Simulation summary

orthorhombic MgZn3Se2Te2 (Amm2, orthorhombic)
functional: DFT (PBEsol)
formation energy: -0.62 eV/atom

tetragonal SrYCd4 (I-4m2, tetragonal)
functional: r2SCAN meta-GGA
density of states within about 0.2 eV of the Fermi level: 0.719 states/eV per atom

orthorhombic strontium hafnium oxide (SrHfO3) (Cmcm, orthorhombic)
functional: DFT (PBEsol)
lowest optical phonon at the zone centre (negative if imaginary): 56.65 cm⁻¹
mean electronic relative permittivity: 4.428
long-wavelength refractive index (mean over directions): 2.104

rhombohedral PdPbF6 (R-3, rhombohedral), ε_biax = +2% in the (0001) plane
functional: GW (G0W0 from HSE06)
calculated band gap: 5.32 eV

trigonal TiHfV2N4 (P3m1, trigonal)
functional: PET-OMat-S (machine-learned potential)
formation energy: -1.36 eV/atom

Ga4NAs3 (Pmm2)
functional: PET-OMat-S (machine-learned potential)
lowest optical phonon at the zone centre (negative if imaginary): 61.25 cm⁻¹

delafossite copper indium oxide (R-3m, rhombohedral), strained +2.4% in shear between [11-20] and [1-100]
functional: HSE06 hybrid DFT
calculated band gap: 1.69 eV

tetragonal YTi2Ru3 (P4/mmm, tetragonal)
functional: HSE06 hybrid DFT
density of states within about 0.2 eV of the Fermi level: 0.255 states/eV per atom
shear modulus (Hill average): 94.69 GPa
Young's modulus (Hill average): 243.7 GPa
elastic constant C11: 381.4 GPa
elastic constant C12: 93.57 GPa
elastic constant C13: 102.2 GPa